Computed values

When Rb2InBrCl2 (Immm) is calculated with optB86b-vdW, the calculated band gap E_g is 2.89 eV.
We ran r²SCAN+rVV10, for the best-conducting or the mean polarisation on Sc6RhTe2 (P-62m) (remark: above a zero of ε1 at 0.95 eV that is too damped to count) and found that its lowest plasmon energy for the most conductive or the average polarisation is 15.32 eV.
We ran DFT-PBEsol on Mg2Pd5Ga3 (R-3m) and found that its enthalpy of formation is -0.70 eV atom⁻¹.
When Zr2Nb3 (I4/mmm) is calculated with DFT-PBE, the magnetic moment per atom is 0.00 μB/atom.
When NbSbO4 (Cc) is calculated with r²SCAN, static, by perturbation theory, the powder average of the second-order non-linear coefficient d at zero frequency is 10.47 pm/V and the largest zero-frequency second-harmonic coefficient d for co-polarized fields is 22.50 pm/V.
We ran DFT-r2SCAN on Ca2TiO4 (Pnma) and found that its magnetic moment per atom is 0.00 μB/atom.
We ran phonons alone in PBEsol, at 300 K on CaAg5P (P4/nmm) and found that its 300 K mean free path of conduction electrons is 42.2 nm.
When cupric selenide (CuSe) (F-43m) is calculated with DFT-PBE, the magnetic moment per atom is 0.00 μB/atom.
We ran DFT-r2SCAN on MgIr2Pt (Imm2) and found that its calculated density is 17.05 g/cm^3, its E_hull (compound itself excluded from the hull) is 170 meV/atom, its cohesion energy is 5.70 eV atom⁻¹ and its D(E_F) is 1.09 per eV per atom.
When Hg3Cl2 (C2/m) (start: r²SCAN) is calculated with GW (G₀W₀@r²SCAN), the calculated band gap E_g is 2.36 eV.
When HfCu2Be3 (P6/mmm) is calculated with DFT-r2SCAN, the electrical resistivity of a square nanowire 8 nm wide at 300 K (r2SCAN) is 16.9 uOhm cm.
We ran r²SCAN+U on Ca4Mn3O10 (Pbca) and found that its average volume per atom is 10.8 A^3/atom.
We ran DFT-r2SCAN on LaAuSn (P-6m2) and found that its calculated band gap E_g is 0.00 eV.
We ran optB86b-vdW on ordered InSe0.5S0.5 (R3m) and found that its magnetic moment per atom is 0.00 μB/atom.
When Mg2RhH6 (Fm-3m) is calculated with r²SCAN+rVV10, the enthalpy of formation is -0.28 eV atom⁻¹.
When MoRh2Zn (P4/mmm) is calculated with linear response in r²SCAN, the λ is 0.51.
We ran r²SCAN+rVV10 on LiMg2O2 (R-3m) and found that its lowest principal plasma energy is 0.33 eV, its fraction of incident solar radiation absorbed by a flat surface is 59 %, its −ε′/ε″ (633 nm) is 0.26, its reflectance (633 nm) is 47 %, its visible light transmittance of a film 10 nm thick is 73 % and its reflectance difference between polarizations at 633 nm is 35 points.
We ran DFT-PBEsol on Li3Mg2Pd3Ge3 (P3m1) and found that its calculated density is 6.01 g/cm^3 and its D(E_F) is 0.31 per eV per atom.
When TaReSi (P-62m) is calculated with r²SCAN with spin-orbit coupling, the average band spin splitting at the Fermi energy calculated with r2SCAN is 45 meV.
When CsHfIO6 (P2/c) is calculated with r²SCAN+rVV10 (remark: without LO-TO splitting), the highest optical phonon frequency at Γ is 897 cm⁻¹.
We ran r²SCAN with independent particles and HSE06's gap, at 589 nm on LiMoSbO6 (Pbcn) and found that its Δn at 589 nm (for hν < direct E_g) is 0.241 and its sub-direct-gap refractive index n(589 nm) is 2.41.
We ran r²SCAN+rVV10 on ThRh3B2 (P6/mmm) and found that its calculated density is 11.51 g/cm^3, its E_hull (compound itself excluded from the hull) is 53 meV/atom, its cohesion energy is 6.83 eV atom⁻¹ and its D(E_F) is 0.32 per eV per atom.
When chalcopyrite cadmium silicon diarsenide (gap: HSE06, wavelength: 589, thickness: 500) is calculated with an independent-particle absorption spectrum (r²SCAN+rVV10, shifted to HSE06's gap), the calculated absorption onset offset E_onset − E_g is 0.26 eV, the difference in optical absorption threshold between polarizations is 0.29 eV, the linear absorption coefficient at a wavelength of 589 nm is 2.99 per μm and the theoretical maximum solar cell efficiency for a film 500 nm thick is 24.8 %.
When BaCoP2 (Cmcm) is calculated with DFT-r2SCAN, the calculated band gap E_g is 0.00 eV.